First-principles data

Calculations on SrS2O6 (space group R3) with r2SCAN (remark: signs depend on the cell's orientation) yield a second-order nonlinear coefficient d22 of 0.90 pm/V, a second-order nonlinear coefficient d33 of 0.29 pm/V, a second-order nonlinear coefficient d11 of 0.04 pm/V and a second-order nonlinear coefficient d31 of -0.01 pm/V.
With r2SCAN, we obtain for NaSm3SiS7 (space group P63, #173) (remark: signs depend on the cell's orientation) a second-order nonlinear coefficient d33 of 3.13 pm/V and a second-order nonlinear coefficient d31 of 0.68 pm/V.
Calculations on silver tetracyanoborate (space group P-43m, #215) with r2SCAN (remark: signs depend on the cell's orientation) yield a second-order nonlinear coefficient d14 of -5.51 pm/V.
With r2SCAN, we obtain for La2Mo3O12 (space group P-421m) (remark: signs depend on the cell's orientation) a second-order nonlinear coefficient d14 of 1.92 pm/V.
With r2SCAN, we obtain for lanthanum gallium silicate (space group P3, #143) (remark: signs depend on the cell's orientation) a second-order nonlinear coefficient d11 of -2.03 pm/V, a second-order nonlinear coefficient d33 of 1.20 pm/V, a second-order nonlinear coefficient d22 of -0.57 pm/V and a second-order nonlinear coefficient d31 of -0.43 pm/V.
Calculations on ordered Mg0.25Zn0.75S (space group P-43m, #215) with r2SCAN (remark: signs depend on the cell's orientation) yield a second-order nonlinear coefficient d14 of 6.78 pm/V.
Calculations on SnTaV3O12 (space group R3c) with r2SCAN (remark: signs depend on the cell's orientation) yield a second-order nonlinear coefficient d33 of -2.34 pm/V, a second-order nonlinear coefficient d31 of -1.12 pm/V and a second-order nonlinear coefficient d22 of 0.31 pm/V.
With r2SCAN, we obtain for Nb9O21(PO4) (space group I-4, #82) (remark: signs depend on the cell's orientation) a second-order nonlinear coefficient d31 of -0.65 pm/V and a second-order nonlinear coefficient d14 of 0.59 pm/V.
Calculations on ordered InSe0.75S0.25 (space group P63mc, #186) with r2SCAN (remark: signs depend on the cell's orientation) yield a second-order nonlinear coefficient d31 of -4.79 pm/V and a second-order nonlinear coefficient d33 of -0.31 pm/V.
With r2SCAN, we obtain for potassium hydrogen cyanamide (space group P212121, #19) (remark: signs depend on the cell's orientation) a second-order nonlinear coefficient d14 of 0.21 pm/V.
With r2SCAN, we obtain for BaAg2SnSe3S (space group P1, #1) (remark: signs depend on the cell's orientation) a second-order nonlinear coefficient d11 of 19.6 pm/V, a second-order nonlinear coefficient d23 of -17.3 pm/V, a second-order nonlinear coefficient d22 of 10.7 pm/V, a second-order nonlinear coefficient d12 of -6.90 pm/V, a second-order nonlinear coefficient d33 of -6.32 pm/V and a second-order nonlinear coefficient d32 of 5.54 pm/V.
Calculations on Li2In2SiS6 (space group Cc) with r2SCAN (remark: signs depend on the cell's orientation) yield a second-order nonlinear coefficient d33 of -6.88 pm/V, a second-order nonlinear coefficient d11 of 6.08 pm/V, a second-order nonlinear coefficient d13 of -4.39 pm/V, a second-order nonlinear coefficient d31 of 2.37 pm/V, a second-order nonlinear coefficient d32 of 2.14 pm/V and a second-order nonlinear coefficient d12 of -1.29 pm/V.
Calculations on ordered W0.5Mo0.5S2 (space group Cmm2, #35) with r2SCAN (remark: signs depend on the cell's orientation) yield a second-order nonlinear coefficient d31 of 14.4 pm/V, a second-order nonlinear coefficient d33 of -9.51 pm/V and a second-order nonlinear coefficient d32 of -1.80 pm/V.
Calculations on Ag2CdSiTe2Se2 (space group C2, #5) with r2SCAN (remark: signs depend on the cell's orientation) yield a second-order nonlinear coefficient d23 of -79.2 pm/V, a second-order nonlinear coefficient d22 of -52.8 pm/V, a second-order nonlinear coefficient d14 of -45.5 pm/V and a second-order nonlinear coefficient d16 of -6.27 pm/V.
Calculations on SnH5C2PO3 (space group Cc, #9) with r2SCAN (remark: signs depend on the cell's orientation) yield a second-order nonlinear coefficient d31 of -1.20 pm/V, a second-order nonlinear coefficient d12 of 0.74 pm/V, a second-order nonlinear coefficient d13 of -0.59 pm/V, a second-order nonlinear coefficient d11 of 0.32 pm/V, a second-order nonlinear coefficient d32 of -0.16 pm/V and a second-order nonlinear coefficient d33 of 0.06 pm/V.
Calculations on delta-alumina trihydrate with r2SCAN (remark: signs depend on the cell's orientation) yield a second-order nonlinear coefficient d14 of -0.16 pm/V.
Calculations on Nb3Sb3O13 (space group Cm, #8) with r2SCAN (remark: signs depend on the cell's orientation) yield a second-order nonlinear coefficient d11 of 6.33 pm/V, a second-order nonlinear coefficient d13 of 4.85 pm/V, a second-order nonlinear coefficient d12 of 4.23 pm/V, a second-order nonlinear coefficient d33 of -3.12 pm/V, a second-order nonlinear coefficient d32 of -1.77 pm/V and a second-order nonlinear coefficient d31 of 1.55 pm/V.
With r2SCAN, we obtain for MoO2Cl2·H2O (space group Pmn21, #31) (remark: signs depend on the cell's orientation) a second-order nonlinear coefficient d31 of -2.06 pm/V, a second-order nonlinear coefficient d33 of -1.57 pm/V and a second-order nonlinear coefficient d32 of -1.49 pm/V.
With r2SCAN, we obtain for Ag2BeSiTe4 (space group I-4, #82) (remark: signs depend on the cell's orientation) a second-order nonlinear coefficient d14 of 88.8 pm/V and a second-order nonlinear coefficient d31 of 26.9 pm/V.
Calculations on Y3Ge6N11 (space group P4bm, #100) with r2SCAN (remark: signs depend on the cell's orientation) yield a second-order nonlinear coefficient d33 of -6.01 pm/V and a second-order nonlinear coefficient d31 of 4.50 pm/V.
With r2SCAN, we obtain for MgCdZn2Se4 (space group I-42m, #121) (remark: signs depend on the cell's orientation) a second-order nonlinear coefficient d14 of 16.2 pm/V.
With r2SCAN, we obtain for cubic struvite analogue CsMgAsO4·6H2O (remark: signs depend on the cell's orientation) a second-order nonlinear coefficient d14 of 0.87 pm/V.
With r2SCAN, we obtain for tin(II) phosphite (space group Cc, #9) (remark: signs depend on the cell's orientation) a second-order nonlinear coefficient d11 of 2.09 pm/V, a second-order nonlinear coefficient d33 of 1.70 pm/V, a second-order nonlinear coefficient d13 of -1.60 pm/V, a second-order nonlinear coefficient d32 of 1.42 pm/V, a second-order nonlinear coefficient d31 of -1.10 pm/V and a second-order nonlinear coefficient d12 of 0.47 pm/V.
With r2SCAN, we obtain for CdZnGe2P4 (space group I-4, #82) (remark: signs depend on the cell's orientation) a second-order nonlinear coefficient d14 of 111 pm/V and a second-order nonlinear coefficient d31 of 3.44 pm/V.